Simulation summary

GGA-PBEsol predicts that hexagonal Hf2Ba2P3Cl3 [P-6m2] (-4.5% (0001) biaxial strain) has a DOS near E_F (about ±0.2 eV) of 0.240 states/eV per atom, an E(ε) − E(0) of 28.35 meV per atom and an average in-plane stress (tensile positive) of -4.183 GPa.

GGA-PBEsol gives CuAu-ordered Ga2AsSb [P-4m2] (+1% uniaxial strain along [001]) an E(ε) − E(0) of 0.540 meV per atom and a uniaxial stress (tension positive) of 0.681 GPa.

GGA-PBEsol gives M'-TaYO4 [P2/c] (+2% (100) biaxial strain) a directionally averaged hole effective mass (harmonic mean) of 1.892 mₑ, an E(ε) − E(0) of 7.442 meV per atom and an average in-plane stress (tensile positive) of 4.976 GPa.

r²SCAN predicts that orthorhombic CdPb3S4 [Pmmm] (+2% (001) biaxial strain) has an E(ε) − E(0) of 6.381 meV per atom and an average in-plane stress (tensile positive) of 2.071 GPa.

GGA-PBE gives BaSrRuO4 [I4mm] (+2% biaxial strain in the (001) plane) an average volume per atom of 15 Å^3/atom.

PBE+D3(BJ) gives monoclinic ReMoSe4 [P21/m] an a of 5.896 Å, a b of 3.263 Å, a lattice parameter c of 12.57 Å, a mass density of 8.256 g/cm³, a mean NN distance of 2.516 Å and a cell angle beta (conventional cell) of 95.89 deg.

GGA-PBE gives orthorhombic Ni4Sc3Si4 [Immm] an a of 3.848 Å, a b of 6.470 Å and a lattice parameter c of 12.64 Å.

PBE+D3(BJ) gives 4H-ZnS (remark: doubtful: it includes the strain energy of another functional's geometry) an energy difference ΔE with respect to the R3m phase of 0.68 meV per atom.

r2SCAN+rVV10 predicts that O3-VNaS2 [R-3m] (remark: not the ground state) has a largest atomic spin magnetic moment of 1.853 μ_B.

PET-OMAD-S+D3(BJ) (machine-learned potential) predicts that monoclinic PtZrS4 [P2/m] (-0.75% (100) biaxial strain) has an E(ε) − E(0) of 0.819 meV per atom and an average in-plane stress (tensile positive) of -1.001 GPa.

Measurements on unstrained MoGe2 (β, I4/mmm) find a = 3.313, c = 8.195 Å (X-ray diffraction). Measurements on unstrained MoGe2 (β, MoSi2 type, I4/mmm) find a density of 8.91 g/cm³ (X-ray). GGA-PBEsol gives beta-MoGe2 [I4/mmm] (+1% biaxial strain in the (001) plane) an a of 3.330 Å, a lattice parameter c of 8.152 Å, a mass density of 8.864 g/cm³, a mean NN distance of 2.664 Å, a minimum first-shell distance around Ge of 2.646 Å and a longest Ge bond length in the first coordination shell of 2.754 Å.

r²SCAN gives monoclinic HfGeN2 [C2/m] an average volume per atom of 13 Å^3/atom.

GGA-PBE predicts that ZrTa2Mo3C6 [P2/m] (+2.4% biaxial strain in the (001) plane) has a DOS near E_F (about ±0.4 eV) of 0.441 states/eV per atom.

GGA-PBE predicts that trigonal Co4NbTa [P-3m1] (-1% (0001) biaxial strain) has an average volume per atom of 13 Å^3/atom.

DFT-LDA predicts that rhombohedral Na3H6TaO7 [R3] ((0001) biaxial strain, ε_∥ = +2.4%, ε_⊥ = 0) has a m_e* of 0.54 mₑ.

vdW-DF-cx gives a two-dimensional structure of Mo2S3Se (in-plane strain: +0.5%, biaxial) a m_e* of 0.51 mₑ.